Computed values

[rev-vdW-DF2] Sn3Ge11 (R3m), neutral Ge vacancy (site 7 of 11), 42-atom cell: near-Fermi-level density of states (DOS, window half-width ≈ 0.4 eV) = 0.191 states/eV per atom
[PBEsol] AlNbTiC (P-3m1, No. 164), Ti_i^× center, 32-atom cell: near-Fermi-level density of states (DOS, window half-width ≈ 0.4 eV) = 0.450 states/eV per atom
[HSE06+D3(BJ)] MoTaS2Se2 (Pmc2_1, No. 26): near-Fermi-level density of states (DOS, window half-width ≈ 0.4 eV) = 0.325 states/eV per atom
[LDA] CoFeAs (P31m, No. 157), Rh_Co center, 1 in 9: near-Fermi-level density of states (DOS, window half-width ≈ 0.4 eV) = 1.008 states/eV per atom, spin polarisation near the Fermi level = -58.68 %, net spin magnetization integrated over the cell = 20.54 Bohr magnetons, largest single-site spin moment (m_max) = 2.229 Bohr magnetons
[r2SCAN] TaHf2VC4 (R-3m, No. 166), Nb_Hf center, 1 in 8: near-Fermi-level density of states (DOS, window half-width ≈ 0.4 eV) = 0.332 states/eV per atom
[r2SCAN] hcp Al (P6_3/mmc, No. 194), Ge_Al center, 3.12% Ge: near-Fermi-level density of states (DOS, window half-width ≈ 0.4 eV) = 0.384 states/eV per atom
[SG4] IrNb2Si2 (C2/m, No. 12), V_Ir^× center, 30-atom cell: near-Fermi-level density of states (DOS, window half-width ≈ 0.4 eV) = 0.500 states/eV per atom
[r2SCAN+SOC] MgTi2Sn (P4/mmm), Pb substituting for Mg, 25% Pb: near-Fermi-level density of states (DOS, window half-width ≈ 0.4 eV) = 0.807 states/eV per atom
[HSE12s] InCd3Ir2Sr4 (Cm, No. 8): near-Fermi-level density of states (DOS, window half-width ≈ 0.4 eV) = 0.510 states/eV per atom, ΔH_mix relative to Sr2IrCd2 (C2/m) and Sr2IrIn2 (C2/m) = -4.948 meV per atom
[r2SCAN] La3PSe2 (Immm), neutral La vacancy (site 1 of 2), 30-atom cell: near-Fermi-level density of states (DOS, window half-width ≈ 0.4 eV) = 0.407 states/eV per atom
[N12] skutterudite Ru4LaAs12, Ir_Ru center, 1 in 8: near-Fermi-level density of states (DOS, window half-width ≈ 0.4 eV) = 0.385 states/eV per atom
[PBEsol] γ′-AlNi3, Fe_Al center, 12.5% Fe: near-Fermi-level density of states (DOS, window half-width ≈ 0.4 eV) = 0.920 states/eV per atom, spin polarisation near the Fermi level = -22.81 %, net spin magnetization integrated over the cell = 9.479 Bohr magnetons, largest single-site spin moment (m_max) = 2.819 Bohr magnetons
[LAK] A15 Nb3Ge (Pm-3n), Ir substituting for Ge, 12.5% Ir: near-Fermi-level density of states (DOS, window half-width ≈ 0.4 eV) = 0.872 states/eV per atom
[HSE03] AlCu2Ti (Fm-3m, No. 225): near-Fermi-level density of states (DOS, window half-width ≈ 0.4 eV) = 0.345 states/eV per atom
[PBEsol] Pd5Mn2Sb (Pbam, No. 55): near-Fermi-level density of states (DOS, window half-width ≈ 0.4 eV) = 0.447 states/eV per atom, largest single-site spin moment (m_max) = 4.063 Bohr magnetons
[SOGGA] PdCo9B4P2 (C2/m, No. 12), far pair: near-Fermi-level density of states (DOS, window half-width ≈ 0.4 eV) = 0.972 states/eV per atom, spin polarisation near the Fermi level = -18.57 %, net spin magnetization integrated over the cell = 5.781 Bohr magnetons, largest single-site spin moment (m_max) = 0.453 Bohr magnetons